Computed values

hybrid DFT (HSE06) gives the complex formed by substitutional Se on the P site and a P monovacancy (Se_P–V_P) in zinc-blende InP (charge +1, spin 1/2, about C1 symmetry, nucleus: In with 2 P at 2.62 to 2.70 Å, 1 Se at 3.10 Å and 2 In at 3.14 to 3.29 Å, 3.14 Å from the atom with the most spin) (remark: this charge is never the stable one; the isotropic part lacks core polarization) an indium-115 isotropic HFC constant of -469 MHz and an axial component of the ¹¹⁵In hyperfine tensor, (A∥ − a_iso)/2 of 59.5 MHz.

r²SCAN on HSE06 geometries predicts that the complex formed by substitutional Ge on the In site and substitutional Mg on the In site (Ge_In–Mg_In) in bixbyite In2O3 (Ia-3, #206) (charge +1, spin 1/2, on the In site with 6 O at a mean 2.18 Å and the In site with 6 O at a mean 2.19 Å, about C1 symmetry, nucleus: In with 6 O at 2.16 to 2.32 Å, 2.32 Å from the atom with the most spin) (remark: a lower, rearranged state exists; the isotropic part lacks core polarization) has an indium-115 isotropic HFC constant of -57.2 MHz and an axial component of the ¹¹⁵In hyperfine tensor, (A∥ − a_iso)/2 of -2.06 MHz.